DFT results

compound  symmetry  system  functional  remark  defect formation energy [eV]
tetragonal dinickel boride (Ni<sub>2</sub>B)  #140  neutral V<sub>B</sub> defect, in the nickel-rich limit, using a cell of 24 atoms  DFT-r2SCAN  doubtful: it includes the strain energy of another functional's geometry  0.63
tetragonal Ge<sub>2</sub>CO<sub>2</sub>  #119  neutral V<sub>O</sub> defect, 25 atoms per supercell, pure elements as reference  SevenNet-0+D3(BJ) (machine-learned potential)  -  2.70
orthorhombic nickel monosilicide (NiSi)  #59  neutral O<sub>i</sub> defect, in the silicon-rich limit, using a cell of 32 atoms  r²SCAN+rVV10  doubtful: it includes the strain energy of another functional's geometry  0.46
Si5GeN8  Pm  neutral N vacancy (site 2 of 8), 28-atom cell, from the pure elements  DFT (LDA)  doubtful: it includes the strain energy of another functional's geometry  5.95
monoclinic Lu<sub>4</sub>AlNbO<sub>10</sub>  #9  neutral V<sub>O</sub> defect (site 5 of 10), 32 atoms per supercell, pure elements as reference  SevenNet-l3i5 (machine-learned potential)  -  5.98
monoclinic GaAl<sub>4</sub>As<sub>3</sub>Sb<sub>2</sub>  #8  neutral Al<sub>i</sub> defect, 30 atoms per supercell, pure elements as reference  DFT-PBEsol  -  2.21
trigonal In<sub>2</sub>AlSb<sub>2</sub>As  #156  neutral As<sub>In</sub> defect (next to 4 Sb), 24 atoms per supercell, pure elements as reference  SCAN  doubtful: it includes the strain energy of another functional's geometry  1.32
Cd2SeTe  P-4m2  neutral Cd-on-Te antisite, 32-atom cell, from the pure elements  PET-OMAD-S (machine-learned potential)  -  2.27